DFT results

We ran DFT-LDA on polar orthorhombic (Pca21) HfO2 with Ca on 3.12% of the cation sites and compensating vacancies on 1.56% of the O sites ((111) film at -1% biaxial strain, one quasi-random Hf31CaO63 cell, single domain, axis 1 the long one and 3 along the polarization as counted from fluorite) (remark: not checked against measurements) and found that its second-order elastic constant C44 is 93 GPa, its second-order elastic constant C55 is 96 GPa and its second-order elastic constant C66 is 134 GPa. We ran DFT (PBEsol) on Sb-doped polar orthorhombic Hf0.5Zr0.5O2 (Pca2₁) with Sb on 18.8% of cation sites and charge-compensating vacancies on 4.69% of O sites (mechanically free, single Hf13Zr13Sb6O61 SQS, monodomain, long axis as 1, polarization as 3, sign of P taken from the fluorite reference) (remark: not checked against measurements) and found that its second-order elastic constant C44 is 72 GPa, its second-order elastic constant C55 is 55 GPa and its second-order elastic constant C66 is 91 GPa. We ran DFT (PBEsol) on polar orthorhombic (Pca21) Hf0.5Zr0.5O2 with Be on 3.12% of the cation sites and compensating vacancies on 1.56% of the O sites ((111) film at -2% biaxial strain, one quasi-random Zr16Hf15BeO63 cell, single domain, axis 1 the long one and 3 along the polarization as counted from fluorite) (remark: not checked against measurements) and found that its second-order elastic constant C44 is 84 GPa, its second-order elastic constant C55 is 86 GPa and its second-order elastic constant C66 is 119 GPa. When Ce-substituted Pca2₁ ZrO2, 9.38% of cation sites (mechanically free, single Zr29Ce3O64 SQS, monodomain, long axis as 1, polarization as 3, sign of P taken from the fluorite reference) is calculated with r2SCAN meta-GGA (remark: not checked against measurements), the second-order elastic constant C44 is 81 GPa, the second-order elastic constant C55 is 75 GPa and the second-order elastic constant C66 is 109 GPa.